Compound & Space group & Theory & Remark & Formation energy per atom [eV/atom] & measured \\
\hline
orthorhombic InBiO$_{4}$ & Cmcm & SevenNet-0 (machine-learned potential) & - & -0.96 & - \\
tetragonal BaPt$_{2}$Ga$_{2}$ & I4/mmm & PBEsol & - & -0.76 & - \\
HfCo2Ag & P4/mmm & r²SCAN & - & 0.06 & - \\
hexagonal AgTlS & P$\bar{6}$m2 & LDA & - & -0.22 & AgTlS (phase not stated): formation enthalpy -72.9 kJ/mol, or -0.252 eV/atom (298 K, EMF) \\
YCuS2 & P2/m & PET-OMAD-S (machine-learned potential) & - & -1.44 & - \\
tetragonal MgPt$_{4}$PdSb & P4/mmm & PBEsol & - & -0.47 & - \\
tetragonal LaZrAs & P4/nmm & PET-MAD-S 1.6 (machine-learned potential) & - & -1.15 & - \\
orthorhombic Ag$_{4}$Al$_{3}$ & Immm & PET-OMAD-S (machine-learned potential) & - & -0.11 & - \\
tetragonal TiRhPtIn & I$\bar{4}$m2 & r²SCAN & - & -0.80 & - \\
BNbO4 & F-43m & WC & - & -2.55 & - \\
tetragonal Na$_{2}$SCl$_{4}$IBr & I4 & PET-MAD-S 1.6 (machine-learned potential) & - & -0.97 & - \\
tetragonal Zn$_{2}$MgAl$_{2}$ & I4/mmm & r2SCAN+SOC & - & -0.02 & - \\
orthorhombic Ta$_{5}$Al & Cmmm & SevenNet-l3i5 (machine-learned potential) & doubtful: it relaxed to a cell whose proportions differ from the given one's by over 8% & -0.08 & - \\
NaZnTeH & R-3m & r2SCAN+D4 & - & -0.55 & - \\
orthorhombic TaNb$_{3}$Ni$_{2}$ & Amm2 & PBEsol & - & -0.12 & - \\
tetragonal Ti$_{2}$NbMg & P4/mmm & optB88-vdW & doubtful: it includes the strain energy of another functional's geometry & 0.07 & - \\